Computed values

Mg-Au-Ga compound Mg₆AuGa [I4/mmm], (1 0 0) surface, 12.3 Å thick
functional: AM05
workfunction: 3.4 eV

CCrMoSi₂Y₂ [Cm], (0 1 0) surface, 9.3 Å thick
functional: PBEsol
workfunction: 3.9 eV

IrF3 [R-3c], (10-10) surface, 4.3 Å film
functional: PBEsol
remark: doubtful
workfunction: 7.1 eV

Rh-Cu compound RhCu₅ [P4/mmm], (1 0 1) surface, 10.0 Å thick
functional: HISS
workfunction: 4.4 eV

Zr2TaSnSe8 [Pm], sheet, 1 layer
functional: MGGAC
workfunction: 5.6 eV

IrIn2 [Fm-3m], (110) surface, 4.5 Å film
functional: HSE06
workfunction: 4.2 eV

Ti-Mo-Ga compound TiMo₂Ga₂ [P4/mbm], (1 0 0) surface, 10.0 Å thick
functional: r2SCAN+SOC
workfunction: 4.3 eV

WTiO4 [I41md], (110) surface, 9.5 Å film
functional: PBEsol
workfunction: 4.8 eV

Mg-Pd-Al compound Mg₄PdAl, (100)-oriented slab, ~10 Å thick, outermost Mg replaced by In
functional: r2SCAN
workfunction: 4.1 eV

Ag7Al [I4/mmm], (100) surface, 4.0 Å film
functional: r2SCAN
workfunction: 4.3 eV

Ni₃Sb (nickel antimonide) [Pm-3m], (1 1 1) surface, 6.4 Å thick
functional: PBEsol
workfunction: 4.7 eV

Pt-Ga-Al compound PtGaAl₄ [I4₁/amd], (1 1 0) surface, 4.2 Å thick
functional: LDA
workfunction: 4.4 eV

Sc-Pt-In compound ScPt₂In, (110)-oriented slab, ~9 Å thick, outermost In replaced by Mg
functional: LDA
workfunction: 4.2 eV

Ba-Zn-Ga compound Ba₈ZnGa₂ [C2/m], (0 1 0) surface, 8.6 Å thick
functional: HSE06
workfunction: 2.4 eV

Pd8AuSn2 [C2/m], (110) surface, 7.8 Å film
functional: HSEsol
workfunction: 4.7 eV

V-Rh compound VRh₅, (010)-oriented slab, ~11 Å thick, outermost Rh replaced by Ru
functional: HSE06
workfunction: 4.6 eV

Y₆AlTe₂ (yttrium aluminum telluride) [P-62m], (10-10) surface, 7.1 Å thick
functional: PBEsol
workfunction: 3.1 eV

Mn-Pd-Ga compound MnPd₃Ga₂ [P4/mmm], (1 1 0) surface, 6.6 Å thick
functional: PBEsol
workfunction: 4.7 eV

Sr-Sc-In compound SrScIn, (100)-oriented slab, approximately 7 Å thick, indexed in the unit cell of the ordered structure
functional: LDA
workfunction: 3.4 eV

Ca-La-Au compound CaLa₅Au₆ [Immm], (1 0 0) surface, 7.9 Å thick
functional: optB88-vdW
workfunction: 2.4 eV

IrSn4 [Ccce], (010) surface, 11.5 Å film
functional: PBEsol
workfunction: 4.3 eV

CaGe₂PtSi [I4mm], (1 0 0) surface, 4.4 Å thick
functional: PBEsol
workfunction: 4.4 eV

rocksalt SY [Fm-3m], (0 0 1) surface, 8.2 Å thick
functional: LDA
remark: doubtful
workfunction: 2.6 eV

Zr₂Ti₂C₃ (zirconium titanium carbide) [C2/m], (0 0 1) surface, 10.5 Å thick
functional: HSEsol
workfunction: 3.4 eV